First-principles data

norbergite-type Al3BO6, fluorine dopant on an oxygen site by the study of a defect (r²SCAN, against HSE06's band edges) => defect's formation energy in mid-gap, under the growth that favours it 2.44 eV
SrB2O4 (Pbcn, orthorhombic), nitrogen dopant on an oxygen site by the study of a defect (r²SCAN, against HSE06's band edges) => defect's formation energy in mid-gap, under the growth that favours it 1.97 eV
BaTa2O6 (Pbam), interstitial H by the study of a defect (r²SCAN, against HSE06's band edges) => defect's formation energy in mid-gap, under the growth that favours it 0.16 eV
RbSnBr2Cl (Pnma, orthorhombic), interstitial hydrogen by the study of a defect (r²SCAN, against HSE06's band edges) => defect's formation energy in mid-gap, under the growth that favours it 0.92 eV
LiCa6LaTi8O24 (Pm, monoclinic), interstitial hydrogen by the study of a defect (r²SCAN, against HSE06's band edges) => defect's formation energy in mid-gap, under the growth that favours it -0.30 eV
Zn3Ga4Al3Ge3N13 (P6_3, hexagonal), carbon dopant on a nitrogen site by the study of a defect (r²SCAN, against HSE06's band edges, with one trapped carrier's self-interaction removed) => defect's formation energy in mid-gap, under the growth that favours it 1.08 eV
KCa4P2Br3 (R-3m), Se on Br's site by the study of a defect (r²SCAN, against HSE06's band edges, with one trapped carrier's self-interaction removed) => defect's formation energy in mid-gap, under the growth that favours it 0.09 eV
CuMgZnAlS4 (I-4, tetragonal), nickel dopant on a copper site by the study of a defect (r²SCAN, against HSE06's band edges) => defect's formation energy in mid-gap, under the growth that favours it 0.44 eV
K3BiS3 (P2_13, cubic), interstitial hydrogen by the study of a defect (r²SCAN+rVV10, against HSE06's band edges) => defect's formation energy in mid-gap, under the growth that favours it 1.34 eV, formation energy of interstitial H⁺ at the valence-band top -0.36 eV
ZnSc2Se4 (Pnma, orthorhombic), interstitial hydrogen by the study of a defect (r²SCAN+rVV10, against HSE06's band edges) => defect's formation energy in mid-gap, under the growth that favours it 1.77 eV
Be2SiS2Br4 (Fdd2, orthorhombic), aluminum dopant on a silicon site by the study of a defect (r²SCAN+rVV10, against HSE06's band edges, with one trapped carrier's self-interaction removed) => defect's formation energy in mid-gap, under the growth that favours it 0.51 eV
GaAl6Sb7 (R3, rhombohedral), interstitial hydrogen by the study of a defect (r²SCAN+rVV10, against HSE06's band edges) => defect's formation energy in mid-gap, under the growth that favours it 1.65 eV
AgZn2InS4 (Pmn2_1, orthorhombic), lithium dopant on a zinc site by the study of a defect (r²SCAN, against HSE06's band edges) => defect's formation energy in mid-gap, under the growth that favours it 0.14 eV
SrPbGaTaO6 (R3, rhombohedral), sodium dopant on a strontium site by the study of a defect (r²SCAN, against HSE06's band edges) => defect's formation energy in mid-gap, under the growth that favours it -0.20 eV
LiCd2GaTe4 (I-4, tetragonal), indium dopant on a cadmium site by the study of a defect (r²SCAN, against HSE06's band edges, with one trapped carrier's self-interaction removed) => defect's formation energy in mid-gap, under the growth that favours it 0.14 eV
alpha-quartz SiO2 (P3121), interstitial Cu by the study of a defect (r²SCAN, against HSE06's band edges) => defect's formation energy in mid-gap, under the growth that favours it 2.28 eV, mid-gap cost of interstitial Cu from its element 2.28 eV